MgNbN₂(101̄4) [P6₃/mmc, #194] / r²SCAN / workfunction 3.5 eV
ScNb₂Al₄(321) [I4/mmm, #139] / PBEsol / workfunction 4.1 eV
La₆Rh₃Au(201̄) [P2₁/m, #11] / r²SCAN / workfunction 2.8 eV
Zr₅CuPb₃(112̄2) [P6₃/mcm, #193] / r²SCAN / workfunction 3.8 eV
Y₂Cu₂Zn(013) [Immm, #71] / r²SCAN+rVV10 / workfunction 3.4 eV
CrB-type NbB(131) / r²SCAN+rVV10 / workfunction 3.6 eV; vs experiment: NbB (Cmcm): work function 3.58 eV (extrapolated to 0 K from linear high-temperature dependence)
Sc₂Ni₃Ru(101̄0) [P6₃/mmc, #194] / r²SCAN / workfunction 3.5 eV
Pd₆Se(010) [Pnma, #62] / r²SCAN+rVV10 / workfunction 4.9 eV
Hf6CO [P-31c], (11-22) surface / r²SCAN / workfunction 3.9 eV
CaPtZn2 [Pnma], (010) surface / r²SCAN / workfunction 3.7 eV
ZrCoGa₅(102) [P4/mmm, #123], spin-paired calculation / PBEsol / workfunction 4.3 eV
Ti3Pd5 [P4/mmm], (112) surface / r²SCAN / workfunction 4.0 eV
Li₄CuAgGe₂(110) [I4̄2d, #122] / r²SCAN+rVV10 / workfunction 4.0 eV
La₅CuBi₃(101̄0) [P6₃/mcm, #193] / PBEsol / workfunction 3.5 eV
EuNi₂Sb₂(001) [I4/mmm, #139] / r²SCAN+rVV10 / workfunction 2.7 eV
CaTlBi₂(210) [P4/mmm, #123] / r²SCAN+rVV10 / workfunction 3.4 eV
SrPt₃Cu₂(112̄0) [P6/mmm, #191] / r²SCAN / workfunction 4.2 eV
C16 Zr2Ni [I4/mcm], (332) surface, no spin / r²SCAN+rVV10 / workfunction 3.9 eV
Eu₃HgO(211) [Pm3̄m, #221] / r²SCAN / workfunction 2.5 eV
Th₅Rh₂(201) [C2/c, #15] / r²SCAN / workfunction 3.2 eV
YWB₄(001) [Immm, #71] / r²SCAN / workfunction 4.9 eV
La₃Pt₈Ga₃(123) [Immm, #71] / r²SCAN+rVV10 / workfunction 4.0 eV
HfBr(0001) [R3̄m, #166] / r²SCAN+D4 / workfunction 3.0 eV
B20 CoGe(110), spin-paired calculation / r²SCAN / workfunction 4.9 eV
Pd5B2 [C2/c], (11-1) surface / r²SCAN / workfunction 4.8 eV
ZrPt2Cu [Pmmn], (001) surface / r²SCAN / workfunction 4.8 eV
Pt₂PdSi(110) [Cmcm, #63] / r²SCAN / workfunction 5.0 eV
Ta₂Se₂S(101̄) [P2₁/m, #11] / r²SCAN / workfunction 4.5 eV
TiTe3 [P21/m], (10-2) surface / r²SCAN+rVV10 / workfunction 4.6 eV
Ag₈Al₃(112) [C2/m, #12] / r²SCAN / workfunction 4.5 eV
LaIrIn₂(130) [Cmcm, #63] / r²SCAN / workfunction 3.8 eV
anti-CdI2-type Ti₂O(011̄2) / PBEsol / workfunction 3.6 eV